First-principles data

formula	space group	system	theory	remark	result
Al2O3 film on the Ga-terminated GaAs(001) substrate	-	As atom (bonded to 3 Ga at 2.37 to 2.46 Å and 1 Mg at 2.50 Å; bonded to the added Mg; 2.2 Å into the GaAs from the interface) at a Ga dangling bond (backed by two As and one O) with Mg in place of the Ga (charge 0; at the interface) in a stack	PBEsol ΔSCF on HSE06 geometries	atoms' shifts narrowly missed their lab check; one small model of the interface; includes a wider rearrangement of the stack; atoms move off their sites; the defect has rebonded away from its first site	ΔEB(As 3d) relative to the same atom in the defect-free system -0.26 eV; As 3d ΔBE, initial-state part (with defect minus without, same atom) -0.37 eV; final-state (screening) contribution to the As 3d binding energy shift relative to the same atom in the defect-free structure 0.11 eV
Al2O3 film on the As-terminated In0.5Ga0.5As(001) substrate	-	As atom (bonded to 2 Ga at 2.52 Å and 2 In at 2.58 to 2.66 Å; 3.0 Å from the defect's centre; 6.8 Å into the In0.5Ga0.5As from the interface) at interstitial H (charge +1; 9.0 Å into the In0.5Ga0.5As from the interface) in a stack	HSE06 ΔSCF	atoms' shifts narrowly missed their lab check; one small model of the interface; the alloy is an ordered stand-in	ΔBE(As 3d) vs. the interior average of defect-free In0.5Ga0.5As 0.34 eV
zinc-blende GaAs	F-43m	Zn on Ga's site next to a vacancy of As, charge +2, atom: As with 1 Zn at 2.38 Å and 3 Ga at 2.43 to 2.46 Å, 2.4 Å from the defect	r2SCAN ΔSCF	such values missed their lab check; one k-point can split like atoms by about 0.3 eV	binding-energy shift of the As 3d photoemission peak from its position in the defect-free material 0.19 eV; initial-state term of ΔEB(As 3d) (defective minus perfect crystal) 0.17 eV; final-state contribution to the As 3d core-level shift relative to the perfect crystal 0.02 eV
zinc-blende AlAs	F-43m	Al on As's site, charge +4, atom: As with 5 Al at 2.47 to 2.64 Å, 2.6 Å from the defect	HSE06 ΔSCF on r2SCAN geometries	such values missed their lab check; one k-point can split like atoms by about 0.3 eV	binding-energy shift of the As 3d photoemission peak from its position in the defect-free material 1.64 eV